Within r2SCAN meta-GGA, WC (tungsten carbide) [P-6m2] (WC structure, under uniaxial compressive stress along [2-1-10]) (remark: the structure may change to another form before the highest stress; past the first instability in r2SCAN) is found to have a transverse strain perpendicular to the loading direction and to [0001] at 22% compressive strain of 6.9 %, a transverse strain perpendicular to the loading direction and to [0001] at 23% compressive strain of 7.2 %, a transverse strain perpendicular to the loading direction and to [0001] at 24% compressive strain of 7.5 %, a transverse strain perpendicular to the loading direction and to [0001] at 26% compressive strain of 8.1 %, a transverse strain perpendicular to the loading direction and to [0001] at 28% compressive strain of 9.4 % and a transverse strain perpendicular to the loading direction and to [0001] at 30% compressive strain of 10.2 %.
Within r2SCAN meta-GGA, ZrSi2 (zirconium silicide) [Cmcm] (C49 (axes c < a < b), relaxed uniaxial tension in the [001] direction) (remark: past the first instability in r2SCAN) is found to have a transverse strain perpendicular to the loading direction and to [100] at 25% tensile strain of -4.7 % and a transverse strain perpendicular to the loading direction and to [100] at 27.5% tensile strain of -4.9 %.
Within r2SCAN meta-GGA, SiO2 [P41212] (α-cristobalite, uniaxial tension along [110], other stresses relaxed) (remark: past the first instability in r2SCAN) is found to have a transverse strain perpendicular to the loading direction and to [001] at 14.7% tensile strain of 1.6 %.
Within r2SCAN meta-GGA, NbN (niobium nitride) [Fm-3m] (constant hydrostatic P = 4 GPa, tension ∥ [111], other σij relaxed, σ and ε referenced to the state under P alone) (remark: in r2SCAN the structure is unstable, or nearly so, even before it's strained) is found to have a transverse strain ε_[1-10] under an applied tensile strain of 45% of -9.0 %, a transverse strain ε_[1-10] under an applied tensile strain of 47.5% of -9.1 %, a transverse strain ε_[1-10] under an applied tensile strain of 50% of -9.3 %, a transverse strain ε_[1-10] under an applied tensile strain of 52.5% of -9.4 %, a transverse strain ε_[1-10] under an applied tensile strain of 55% of -9.5 % and a transverse strain ε_[1-10] under an applied tensile strain of 57.5% of -9.6 %.
RuSi (ruthenium silicide) [Pm-3m] (constant hydrostatic P = 8 GPa, tension ∥ [111], other σij relaxed, σ and ε referenced to the state under P alone) was studied in r2SCAN meta-GGA, where its transverse strain perpendicular to the loading direction and to [1-10] at 1% tensile strain equals -0.4 %, its transverse strain perpendicular to the loading direction and to [1-10] at 2.5% tensile strain equals -0.8 %, its transverse strain perpendicular to the loading direction and to [1-10] at 5% tensile strain equals -1.6 % and its transverse strain perpendicular to the loading direction and to [1-10] at 7.5% tensile strain equals -2.2 %.
An ordered alloy with Hf substituting for 1 of 16 Ru atoms in Ru [P63/mmc] (P-6m2 Ru15Hf cell, zero net charge, [0001] tensile loading, transverse and shear stresses relaxed) was studied in r2SCAN meta-GGA (remark: run without spin, though a magnetic state lies lower at the highest stress), where its transverse strain perpendicular to the loading direction and to [2-1-10] at 15% tensile strain equals -2.8 %.
Within r2SCAN meta-GGA, ZrN (zirconium nitride) [Fm-3m] (constant hydrostatic P = 8 GPa, tension ∥ [111], other σij relaxed, σ and ε referenced to the state under P alone) (remark: past the first instability in r2SCAN) is found to have a transverse strain ε_[1-10] under an applied tensile strain of 37.5% of -5.1 %, a transverse strain ε_[1-10] under an applied tensile strain of 40% of -5.2 %, a transverse strain ε_[1-10] under an applied tensile strain of 42.5% of -5.5 %, a transverse strain ε_[1-10] under an applied tensile strain of 45% of -5.7 % and a transverse strain ε_[1-10] under an applied tensile strain of 47.5% of -6.2 %.